Compound & Symmetry & Case & Functional & Remark & Result \\
\hline
orthorhombic LaSe$_2$ (lanthanum diselenide) & Immm, #71 & under biaxial strain of +0.75% in the (010) plane & HSE06 hybrid DFT & - & computed direct band gap 2.045 eV; E(ε) − E(0) 0.850 meV/atom; ⟨σ$_∥$⟩ (tension positive) 0.607 GPa \\
cubic BiNiIn & F$\bar{4}$3m, #216 & - & r2SCAN meta-GGA & - & volume 21.7 Å^3/atom \\
hexagonal GeC (germanium carbide) & P$\bar{6}$m2, #187 & under biaxial strain of -1% in the (0001) plane & r2SCAN meta-GGA & without LO-TO splitting & top zone-centre optical mode 910 cm⁻¹ \\
tetragonal Ni$_2$WTi$_3$ & P4/mmm, #123 & - & DFT (PBEsol) & - & resistivity–mean free path product in the basal plane 6.837 10⁻¹⁶ Ω m²; ρ$_{0λ}$ along c 13.42 10⁻¹⁶ Ω m²; Poisson's ratio (Voigt–Reuss–Hill average) 0.358; polycrystalline longitudinal elastic wave velocity v$_l$ 5.364 km s⁻¹; shear sound speed (polycrystalline) 2.521 km s⁻¹; Θ$_D$ (elastic) 350.6 K \\